DFT results

AlAgCu (Pmmm) / GGA-PBEsol / heat of formation 0.26 eV per atom
alpha-WC / GGA-PBEsol / heat of formation -0.24 eV per atom; vs measured: formation enthalpy = -38.07 kJ/mol (298 K)
HgCdBeSe3 (P3m1) / r²SCAN+SOC / heat of formation -0.55 eV per atom
CsSb (P63/mmc) / DFT-LDA / heat of formation 0.60 eV per atom
ordered In0.5Ga0.5Se0.5Te0.5 (R3m) / PET-OMat-S (machine-learned potential) (remark: doubtful: it includes the strain energy of another functional's geometry) / heat of formation -0.37 eV per atom
In3AlP2As2 (Cm) / SCAN (remark: doubtful: it includes the strain energy of another functional's geometry) / heat of formation -0.40 eV per atom
TaTiN2 (R-3m) / r²SCAN / heat of formation -1.50 eV per atom
Li2ScTaSe4 (P2/m) / GGA-PBE / heat of formation -1.20 eV per atom
BaMgPCl (P4/nmm) / RPBE / heat of formation -1.42 eV per atom
ordered Ga0.5In0.5As0.5Sb0.5 (R3m) / PW91 / heat of formation -0.22 eV per atom
B3Al2NP4 (Cm) / GGA-PBEsol / heat of formation -0.18 eV per atom
ordered Si0.5Ge0.5 (Pmma) / DFT-LDA (remark: doubtful: it includes the strain energy of another functional's geometry) / heat of formation 0.01 eV per atom
LaPd2P2 (I4/mmm) / PET-OMat-S (machine-learned potential) / heat of formation -1.02 eV per atom
ordered Mg0.5Zn0.5O (R-3m) / GGA-PBE (remark: doubtful: it includes the strain energy of another functional's geometry) / heat of formation -1.95 eV per atom
ordered AlTe0.5Se0.25S0.25, two-dimensional structure / SevenNet-0 (machine-learned potential) / heat of formation -0.53 eV per atom
ZrOTe (I-4m2) / SevenNet-0 (machine-learned potential) / heat of formation -1.19 eV per atom